Task: estimate the r2SCAN+rVV10 with HSE06 band edges result for interstitial chlorine in In$_3$AlAs$_4$ (P$\bar{4}$3m) (an ordered alloy) (remark: a lower state may be missing).
Answer: zero phonon line (hole capture at charge -1) 0.74 eV

Q: What does DD-RSH-CAM give for As on O's site in rhombohedral BaTiO3 (R3m) (remark: a charge may not be stable; this method missed its lab check on levels)?
A: The zero phonon line (hole capture at charge -1) is 3.51 eV, the relaxation energy (hole capture at charge -1) is 0.74 eV, the mean phonon energy (hole capture at charge -1) is 66 meV, the lower bound on the Huang Rhys factor (hole capture at charge -1) is 11.2, the classical barrier to nonradiative capture (hole capture at charge -1) is 2.58 eV and the emission peak if radiative (hole capture at charge -1) is 2.77 eV.

Q: What does HSE06 give for interstitial molybdenum in B3 AlAs (remark: a lower state may be missing; this method missed its lab check on levels)?
A: The zero phonon line (electron capture at charge +1) is 1.06 eV, the relaxation energy (electron capture at charge +1) is 0.19 eV, the mean phonon energy (electron capture at charge +1) is 39 meV, the lower bound on the Huang Rhys factor (electron capture at charge +1) is 4.8, the classical barrier to nonradiative capture (electron capture at charge +1) is 1.03 eV and the emission peak if radiative (electron capture at charge +1) is 0.87 eV.

Task: estimate the HSE06 result for interstitial C in zinc-blende GeSi (F-43m) (remark: a lower state may be missing; this method missed its lab check on levels).
Answer: zero phonon line (electron capture at charge +1) 0.80 eV, relaxation energy (electron capture at charge +1) 0.14 eV, mean phonon energy (electron capture at charge +1) 49 meV, lower bound on the Huang Rhys factor (electron capture at charge +1) 2.9, classical barrier to nonradiative capture (electron capture at charge +1) 0.75 eV and emission peak if radiative (electron capture at charge +1) 0.65 eV

Task: estimate the DD-RSH-CAM result for silver substituting for silicon in sinoite (Si$_2$ON$_2$).
Answer: zero phonon line (electron capture at charge -1) 4.62 eV, relaxation energy (electron capture at charge -1) 0.75 eV, mean phonon energy (electron capture at charge -1) 106 meV, lower bound on the Huang Rhys factor (electron capture at charge -1) 7.1, classical barrier to nonradiative capture (electron capture at charge -1) 5.00 eV and emission peak if radiative (electron capture at charge -1) 3.87 eV

Task: estimate the DD-RSH-CAM result for interstitial carbon in ScAl$_7$N$_8$ (Cm) (an ordered alloy) (remark: a lower state may be missing; this method missed its lab check on levels).
Answer: zero phonon line (hole capture at charge 0) 3.35 eV, relaxation energy (hole capture at charge 0) 1.00 eV, mean phonon energy (hole capture at charge 0) 131 meV, lower bound on the Huang Rhys factor (hole capture at charge 0) 7.6, classical barrier to nonradiative capture (hole capture at charge 0) 1.39 eV and emission peak if radiative (hole capture at charge 0) 2.36 eV

Q: What does r2SCAN with HSE06 band edges give for interstitial molybdenum in InAl$_7$N$_8$ (Cm) (an ordered alloy) (remark: a lower state may be missing; an unsure finite-size correction)?
A: The zero phonon line (electron capture at charge +3) is 2.66 eV, the relaxation energy (electron capture at charge +3) is 0.59 eV, the mean phonon energy (electron capture at charge +3) is 80 meV, the lower bound on the Huang Rhys factor (electron capture at charge +3) is 7.4, the classical barrier to nonradiative capture (electron capture at charge +3) is 1.82 eV and the emission width at 300 K (electron capture at charge +3) is 0.54 eV.

Task: estimate the HSE06 result for lithium substituting for silicon in 3C-SiC.
Answer: zero phonon line (hole capture at charge -1) 1.22 eV, relaxation energy (hole capture at charge -1) 0.36 eV, mean phonon energy (hole capture at charge -1) 74 meV, lower bound on the Huang Rhys factor (hole capture at charge -1) 4.8, classical barrier to nonradiative capture (hole capture at charge -1) 0.52 eV and emission peak if radiative (hole capture at charge -1) 0.86 eV

Task: estimate the DD-RSH-CAM result for interstitial tungsten in baddeleyite-type HfO$_2$ (remark: a lower state may be missing; this method missed its lab check on levels).
Answer: zero phonon line (hole capture at charge +2) 3.89 eV, relaxation energy (hole capture at charge +2) 0.96 eV, mean phonon energy (hole capture at charge +2) 61 meV, lower bound on the Huang Rhys factor (hole capture at charge +2) 15.6, classical barrier to nonradiative capture (hole capture at charge +2) 2.24 eV and emission peak if radiative (hole capture at charge +2) 2.93 eV

Task: estimate the HSE06 result for titanium substituting for lithium in ferroelectric LiNbO$_3$ (R3c) (remark: this method missed its lab check on levels).
Answer: zero phonon line (hole capture at charge +2) 3.75 eV, relaxation energy (hole capture at charge +2) 1.14 eV, mean phonon energy (hole capture at charge +2) 78 meV, lower bound on the Huang Rhys factor (hole capture at charge +2) 14.7, classical barrier to nonradiative capture (hole capture at charge +2) 1.49 eV and emission peak if radiative (hole capture at charge +2) 2.61 eV

Q: What does r2SCAN with HSE06 band edges give for iron substituting for gallium in CuAu-ordered GaAlAs$_2$ (P$\bar{4}$m2) (an ordered alloy) (remark: this method missed its lab check on levels)?
A: The zero phonon line (electron capture at charge 0) is 0.93 eV, the relaxation energy (electron capture at charge 0) is 0.10 eV and the emission width at 300 K (electron capture at charge 0) is 0.17 eV.

Task: estimate the DD-RSH-CAM result for tantalum substituting for zirconium in m-ZrO$_2$ (remark: a lower state may be missing; this method missed its lab check on levels).
Answer: zero phonon line (hole capture at charge 0) 5.24 eV, relaxation energy (hole capture at charge 0) 0.97 eV, mean phonon energy (hole capture at charge 0) 82 meV, lower bound on the Huang Rhys factor (hole capture at charge 0) 11.8, classical barrier to nonradiative capture (hole capture at charge 0) 4.69 eV and emission peak if radiative (hole capture at charge 0) 4.27 eV

Task: estimate the DD-RSH-CAM result for interstitial nitrogen in B$_4$C (Cm) (remark: a lower state may be missing; this method missed its lab check on levels).
Answer: zero phonon line (electron capture at charge 0) 2.72 eV, relaxation energy (electron capture at charge 0) 0.23 eV, mean phonon energy (electron capture at charge 0) 114 meV, lower bound on the Huang Rhys factor (electron capture at charge 0) 2.0, classical barrier to nonradiative capture (electron capture at charge 0) 6.78 eV and emission peak if radiative (electron capture at charge 0) 2.49 eV

Q: What does r2SCAN with HSE06 band edges give for carbon substituting for oxygen in rutile SnO$_2$ (remark: an unsure finite-size correction)?
A: The zero phonon line (electron capture at charge +6) is 1.43 eV, the relaxation energy (electron capture at charge +6) is 0.29 eV, the mean phonon energy (electron capture at charge +6) is 35 meV, the lower bound on the Huang Rhys factor (electron capture at charge +6) is 8.5, the classical barrier to nonradiative capture (electron capture at charge +6) is 1.10 eV and the emission width at 300 K (electron capture at charge +6) is 0.31 eV.

Q: What does DD-RSH-CAM give for tungsten substituting for indium in c-In$_2$O$_3$ (on the 24d site with 6 O neighbours at a mean 2.19 Å) (remark: a lower state may be missing)?
A: The zero phonon line (hole capture at charge +2) is 3.14 eV, the relaxation energy (hole capture at charge +2) is 1.10 eV, the mean phonon energy (hole capture at charge +2) is 76 meV, the lower bound on the Huang Rhys factor (hole capture at charge +2) is 14.5, the classical barrier to nonradiative capture (hole capture at charge +2) is 0.94 eV and the emission peak if radiative (hole capture at charge +2) is 2.04 eV.

Task: estimate the HSE06 result for interstitial arsenic in t-Te (remark: an unsure finite-size correction; a lower state may be missing; a charge may not be stable; this method missed its lab check on levels).
Answer: zero phonon line (hole capture at charge 0) 0.36 eV, relaxation energy (hole capture at charge 0) 0.24 eV, mean phonon energy (hole capture at charge 0) 9 meV, lower bound on the Huang Rhys factor (hole capture at charge 0) 27.6 and classical barrier to nonradiative capture (hole capture at charge 0) 0.02 eV

Q: What does HSE06 give for Y on Si's site in HfSiO4 (I41/amd) (remark: not checked against measurements)?
A: The zero phonon line (electron capture at charge 0) is 5.51 eV, the relaxation energy (electron capture at charge 0) is 1.65 eV, the mean phonon energy (electron capture at charge 0) is 89 meV, the classical barrier to nonradiative capture (electron capture at charge 0) is 2.25 eV, the emission peak if radiative (electron capture at charge 0) is 3.86 eV and the emission width at 300 K (electron capture at charge 0) is 0.93 eV.

Task: estimate the r2SCAN with HSE06 band edges result for titanium substituting for aluminum in 2H-AlN (remark: this method missed its lab check on levels).
Answer: zero phonon line (hole capture at charge 0) 3.88 eV, relaxation energy (hole capture at charge 0) 0.80 eV, mean phonon energy (hole capture at charge 0) 84 meV, lower bound on the Huang Rhys factor (hole capture at charge 0) 9.5, classical barrier to nonradiative capture (hole capture at charge 0) 2.96 eV and emission width at 300 K (hole capture at charge 0) 0.64 eV

Q: What does HSE06 give for substitutional hydrogen in C (Fd$\bar{3}$m) (remark: this method missed its lab check on levels)?
A: The zero phonon line (electron capture at charge 0) is 2.93 eV, the relaxation energy (electron capture at charge 0) is 0.12 eV, the mean phonon energy (electron capture at charge 0) is 119 meV, the lower bound on the Huang Rhys factor (electron capture at charge 0) is 1.0, the classical barrier to nonradiative capture (electron capture at charge 0) is 17.10 eV and the emission peak if radiative (electron capture at charge 0) is 2.81 eV.

Q: What does r2SCAN with HSE06 band edges give for phosphorus substituting for boron in c-BAs?
A: The zero phonon line (electron capture at charge +2) is 0.93 eV.

Task: estimate the DD-RSH-CAM result for iron substituting for cadmium in zinc-blende CdS (remark: this method missed its lab check on levels).
Answer: zero phonon line (electron capture at charge +1) 1.54 eV, relaxation energy (electron capture at charge +1) 0.44 eV, mean phonon energy (electron capture at charge +1) 34 meV, lower bound on the Huang Rhys factor (electron capture at charge +1) 13.2, classical barrier to nonradiative capture (electron capture at charge +1) 0.68 eV and emission peak if radiative (electron capture at charge +1) 1.10 eV

Task: estimate the r2SCAN with HSE06 band edges result for chromium substituting for zirconium in Pb$_2$ZrTiO$_6$ (R3m) (remark: a charge may not be stable; this method missed its lab check on levels).
Answer: zero phonon line (electron capture at charge 0) 2.52 eV, relaxation energy (electron capture at charge 0) 1.10 eV, mean phonon energy (electron capture at charge 0) 69 meV, classical barrier to nonradiative capture (electron capture at charge 0) 0.46 eV and emission width at 300 K (electron capture at charge 0) 0.69 eV

Task: estimate the HSE06 result for interstitial arsenic in diamond cubic Si (Fd$\bar{3}$m) (remark: a lower state may be missing; this method missed its lab check on levels).
Answer: zero phonon line (electron capture at charge +1) 0.59 eV, relaxation energy (electron capture at charge +1) 0.18 eV, mean phonon energy (electron capture at charge +1) 30 meV, lower bound on the Huang Rhys factor (electron capture at charge +1) 6.2, classical barrier to nonradiative capture (electron capture at charge +1) 0.23 eV and emission peak if radiative (electron capture at charge +1) 0.41 eV

Q: What does HSE06 give for copper substituting for boron in zinc-blende BP (remark: this method missed its lab check on levels)?
A: The zero phonon line (electron capture at charge 0) is 1.21 eV, the relaxation energy (electron capture at charge 0) is 0.13 eV, the mean phonon energy (electron capture at charge 0) is 80 meV, the lower bound on the Huang Rhys factor (electron capture at charge 0) is 1.7, the classical barrier to nonradiative capture (electron capture at charge 0) is 2.18 eV and the emission peak if radiative (electron capture at charge 0) is 1.08 eV.